Simulation summary

With r2SCAN+rVV10 shifted to the HSE06 gap, we obtain for Ba₃PN (Pmc2₁, No. 26) a calculated optical absorption onset relative to Eg of 0.15 eV, a direct absorption onset at α = 10 μm⁻¹ of 2.59 eV, a direct optical absorption coefficient α at λ = 589 nm of 2.3 per μm and a theoretical maximum power conversion efficiency of a 0.5 μm thick solar cell from direct absorption of 23.7 %.
With r2SCAN+rVV10, we obtain for BaCa₄Se₅ (C2/m, No. 12) an elastic constant C11 of 85.1 GPa, an elastic constant C12 of 36.1 GPa, an elastic constant C13 of 29.3 GPa, an elastic constant C22 of 89.9 GPa, an elastic constant C23 of 22.9 GPa and an elastic constant C33 of 95.7 GPa.
With DFT-r2SCAN, we obtain for LaNiCuGaSn (P4/nmm, No. 129) a La 5d partial density of states at the Fermi level per eV per La atom of 0.71, a La 4f partial density of states at the Fermi level per eV per La atom of 0.077, a Ni 3d partial density of states at the Fermi level per eV per Ni atom of 0.53, a Cu 3d partial density of states at the Fermi level per eV per Cu atom of 0.075, a Ga 4s partial density of states at the Fermi level per eV per Ga atom of 0.031 and a Ga 4p partial density of states at the Fermi level per eV per Ga atom of 0.54.
With DFT-r2SCAN, we obtain for ScPd₄Pt (Cmmm, No. 65) a perceptual lightness L* of 79, a color coordinate a* of 0.00, a b* value of -4 and a CIELAB chroma C* of 4.
With r2SCAN+rVV10, we obtain for Mg3ZnSe4 (P-43m) a DOS effective mass md* of the conduction band of 0.20 m_0, an effective density of states at the conduction band edge at room temperature of 2.2e+18 per cm³, an energy separation between the two lowest conduction bands of 0.81 eV, an effective mass of holes of 1.1 m_0, a hole DOS mass mdh of 3.8 m_0 and an effective density of states in the valence band at room temperature of 1.8e+20 per cm³.
With r2SCAN+U, we obtain for CaMnP₄O₁₂ (C2/c, No. 15) an incompressibility of 50 GPa.
With DFT-r2SCAN, we obtain for NaYPd₆O₈ (Pm3̄, No. 200) a fraction of incident sunlight absorbed by an opaque specimen of 62 %, a visible light transmittance of a 10 nm film of 47 % and an avg. Im ε_inter for λ from 800 to 2500 nm of 9.9.
With DFT-r2SCAN, we obtain for LiSc(CO₃)₂ (R3̄, No. 148) a bandgap (r2SCAN, SOC not included) of 4.56 eV.
With DFT-r2SCAN, we obtain for Ba₂Zn₇Al (P4̄m2, No. 115) a cell volume per atom of 22.1 Å3/atom.
With DFT-r2SCAN, we obtain for Y₄In (C2/m, No. 12) a distance between nearest yttrium atoms of 3.40 Å and an Y–In nearest-neighbor distance of 3.42 Å.
With DFT-r2SCAN, we obtain for MgCoSn3 (C2/m) an absorption cross section per unit volume of a small sphere in water from 400 to 700 nm of 9.1 μm²/μm³ and an absorption cross section per unit volume of a small sphere in water from 700 to 1350 nm of 3.7 μm²/μm³.
Calculations on La₂Ir₄AgGe₃ (P4̄m2, No. 115) with DFT-r2SCAN yield a Bader volume averaged over La sites of 20.2 Å³, a Bader volume averaged over Ir sites of 22.1 Å³, a Bader volume averaged over Ag sites of 17.0 Å³ and a Bader volume averaged over Ge sites of 15.0 Å³.
Calculations on Fr₂KCeF₆ (Fm3̄m, No. 225) with r2SCAN+U yield an electron band mass of 0.44 m_0.
Calculations on Bi12AlO20 (I23) with DFT-r2SCAN yield a density of electronic states at εF of 0.38 per eV per atom.
Calculations on Na₂BaUF₈ (P1, No. 1) with r2SCAN+U yield a DOS effective mass md* of the conduction band of 25 m_0, an effective density of states at the conduction band edge at room temperature of 3.1e+21 per cm³, an energy separation to the next conduction band of the same spin of 0.23 eV, an energy of the opposite-spin conduction band minimum above the CBM of 1.11 eV, a hole DOS mass mdh of 25 m_0 and an effective density of states in the valence band at room temperature of 3.2e+21 per cm³.
Calculations on Sr₂Ir₄GaSi₃ (P4̄m2, No. 115) with DFT-r2SCAN (remark: metallic, and in good metals electrons carry most of the heat) yield a bulk modulus divided by modulus of rigidity of 2.40, a longitudinal sound velocity of 4.75 km s⁻¹, a sound velocity vT (shear mode) of 2.46 km s⁻¹, a Debye sound velocity vD of 2.75 km s⁻¹, a T_Debye of 314 K and a κL,min of 0.79 W/(m·K).
With DFT-r2SCAN, we obtain for EuNpO₄(OH)·H₂O (P1̄, No. 2) a magnetization of 0.55 T and a DOS spin polarization at EF of 99 %.
With DFT-HSE06, we obtain for Li₂WBr₆ (R3̄, No. 148) a magnitude of the largest W magnetic moment within atomic spheres of 1.36 μ_B.
With DFT-r2SCAN, we obtain for YNi₃As₂ (P3̄m1, No. 164) a Bader volume averaged over Y sites of 15.0 Å³, a Bader volume averaged over Ni sites of 11.9 Å³ and a Bader volume averaged over As sites of 19.1 Å³.
Calculations on Sc₃Pt₂Ga₄ (C2/m, No. 12) with DFT-r2SCAN yield a reflectance at 450 nm of 47 %, a reflectance at 550 nm of 51 %, a reflectance at 633 nm of 53 % and a reflectance at 650 nm of 54 %.
With r2SCAN+rVV10, we obtain for CsK₂Np₃S₈ (Pc, No. 7) a magnetization of 0.21 T.
Calculations on Ti₂Pt₄Zn₃ (C2/m, No. 12) with DFT-r2SCAN yield an unscreened plasma frequency of 3.34 eV, a Fermi velocity vF (rms) of 4.00 ×10⁵ m/s, a figure of merit ρ0λ of 19.2 ×10⁻¹⁶ Ω m², a minimum plasma frequency of 2.41 eV, a highest plasma frequency ωp in any direction of 4.11 eV and a ρ0λ along the best axis of 13.1 ×10⁻¹⁶ Ω m².
Calculations on Y₄MgRu₃ (P4/mmm, No. 123) with DFT-r2SCAN yield a density of electronic states at εF of 0.52 per eV per atom.
Calculations on TiRhPdIn (F4̄3m, No. 216) with DFT-r2SCAN yield a Bader volume averaged over Ti sites of 10.1 Å³, a Bader volume averaged over Rh sites of 19.7 Å³, a Bader volume averaged over Pd sites of 18.5 Å³ and a Bader volume averaged over In sites of 15.6 Å³.